Calculated properties

DFT-HSE06 run on Al4Cu2NiRh (Imm2, No. 44) finished: average DOS within approximately ±0.4 eV of the Fermi level = 0.245 states/eV per atom
DFT-r2SCAN run on CdCu7 (Fm-3m, No. 225) finished: E_form = 0.07 eV atom⁻¹
DFT-PBEsol run on 3C-SiC, biaxially strained by -1% in the (111) plane finished: ε(0) = 10.3; vs measured: unstrained SiC (3C, F-43m): static permittivity 10
PET-OMAD-S (machine-learned potential) run on CdHgS2 (R3m, No. 160) finished: lowest optical-branch frequency at the BZ center (negative for an imaginary mode) = 29.83 cm^-1